## Rb2AgPS4 (P-1, #2)
r2SCAN results
mean atomic volume: 27.7 Å³/atom

## 4H-BaRuO3(10-10) surface (P63/mmc, #194)
r2SCAN results
work function Φ: 2.71 eV

## Hf2TiC2 (C2/m, #12)
r2SCAN+rVV10 results
mean atomic volume: 13.9 Å³/atom

## Lu3HfN4 (Cmmm, #65), neutral nitrogen vacancy
r2SCAN results
vacancy-induced Δμ_tot: 0.00 μ_B

## Na2ZnGeO4 (Pc)
an optimally tuned hybrid (PBE-based, with a spin-orbit correction) results
theoretical E_g^dir − E_g (optimally tuned hybrid): 0.06 eV

## CrCu3Si8P12 (P1, #1)
r2SCAN results
largest atom-resolved magnetic moment: 3.31 μ_B
saturation magnetization: 0.00 T
energy gain of the FM state over the most stable alternative spin configuration: -38 meV per magnetic atom

## Sr16Y7Bi8GeO48 (P1, #1)
r2SCANh results
remark: the magnetic order is undecided
net magnetization: 0.01 μB per atom

## Ta4AlC3 (P63/mmc, #194), dilute-limit Yb incorporation
r2SCAN results
solution energy of Yb relative to its pure element: -1.29 eV
ΔH_sol(Yb) at saturation: -0.13 eV
volume change per Yb solute atom: 2.3 Å3

## Ba15MnHf16O48 (I4mm, #107)
PBEsol results
modulus of rigidity: 96 GPa
Young's modulus (Y): 241 GPa

## La3Al5O12 (Ia-3d, #230), beryllium interstitial
r2SCAN, against HSE06's band edges results
ionisation energy of the defect's deepest level with respect to the closer band edge: 0.99 eV

## cubic perovskite BaSiO3
r2SCAN+rVV10 results
mass density: 6.56 g/cm3
energy relative to competing phases: 456 meV/atom
E_coh: 5.94 eV atom⁻¹
lab value: BaSiO3 (P212121): density = 4.4 g/cm³

## A15 Mo3Al (Pm-3n, #223), neutral molybdenum vacancy, Mo-rich limit
r2SCAN results
E_f: 3.54 eV

## HgGeTe (Pnma, #62)
r2SCAN+rVV10 results
ΔE_f: -0.04 eV atom⁻¹

## AgGa5S8 (F-43m, #216), phosphorus incorporated on the sulfur sublattice
a hydrogen-like model (on r2SCAN's band mass) results
remark: a hydrogen-like estimate
depth of the impurity acceptor level above the top of the valence band: 0.05 eV
ionisation energy of the defect's deepest level with respect to the closer band edge: 0.05 eV

## Li2ReBr6 (C2/m, #12), scheme: MBD-FI, parts: layers
HSE06+TS (on r2SCAN+rVV10's structures) results
remark: unreliable with an alkali metal
HSE06 exfoliation energy E_exf with TS dispersion correction: 17.3 meV Å⁻²

## Nb4Al3C6 (P63/mmc, #194)
r2SCAN results
ΔE_f: -0.43 eV atom⁻¹

## MgAl2SiN4 (I-42m, #121)
HSE06 results
theoretical smallest direct gap: 4.69 eV

## Fe4Pt (I4/m, #87)
r2SCAN results
mass density: 11.01 g/cm3
energy relative to competing phases: 5 meV/atom
E_coh: 5.04 eV atom⁻¹
DOS(E_F): 0.53 per eV per atom

## NbSe (P-6m2, #187)
r2SCAN+rVV10 results
mass density: 8.07 g/cm3
energy relative to competing phases: 199 meV/atom
E_coh: 5.45 eV atom⁻¹
DOS(E_F): 0.67 per eV per atom

## Na3InS3 (C2/c, #15)
r2SCAN results
K_0: 28 GPa

## CuPSe (Pnma)
r2SCAN results
theoretical band gap: 0.00 eV

## Na4SiO4 (P-1), neutral Si vacancy
r2SCAN results
vacancy-induced Δμ_tot: 0.00 μ_B

## SrMg2Bi2 (P-3m1, #164)
r2SCAN+rVV10 results
ΔE_f: -0.75 eV atom⁻¹

## tetragonal Mn2B (I4/mcm), (110) surface
r2SCAN results
remark: on the second side of (110), nearest to Mn, at a higher saddle than the lowest, with the bond at 1.27 Å
H2O dissociation TS energy (r2SCAN): -0.249 eV

## La2Ir2Si(100) surface (C2/c, #15)
r2SCAN results
work function Φ: 2.45 eV

## Ta3Cu2N (P4132, #213)
r2SCAN results
mass density: 14.01 g/cm3
energy relative to competing phases: 62 meV/atom
E_coh: 6.56 eV atom⁻¹
DOS(E_F): 0.62 per eV per atom

## Cs3CuS2 (R-3c)
r2SCAN+rVV10 results
net magnetization: 0.00 μB per atom

## L12 Pd3Sn(211) surface (Pm-3m, #221)
PBEsol results
work function Φ: 4.64 eV

## CaZr3N4 (I4/mmm, #139)
r2SCAN+rVV10 results
net magnetization: 0.00 μB per atom

## PbS3 (P21/m, #11)
optB86b-vdW results
mass density: 4.98 g/cm3
energy relative to competing phases: 73 meV/atom

## Sc5SiS4 (I4/m), interstitial Cl
r2SCAN results
remark: with the framework broken
Cl–host binding energy for a single guest atom: -2.05 eV

## Hf3GeO8 (I-42m, #121), against: GaAs
G0W0@r2SCAN results
theoretical QP gap at the G0W0 level: 6.92 eV